Computed values

FeTaGe (space group P-62m, no. 189) | DFT (r2SCAN) | total magnetic moment per atom: 0.62 μ_B/atom
Zn<sub>4</sub>CdSe<sub>5</sub> (space group R3m, no. 160) | LAK (remark: doubtful: it includes the strain energy of another functional's geometry) | formation enthalpy: -0.86 eV/atom
Ga<sub>5</sub>CuS<sub>8</sub> (space group P-42m, no. 111) | DFT (PBEsol) | formation enthalpy: -0.67 eV/atom
Li<sub>4</sub>Cl<sub>3</sub>Br (space group P4/mmm, no. 123) | PET-MAD-S 1.6 (machine-learned potential) | V/N: 18.3 Å3/atom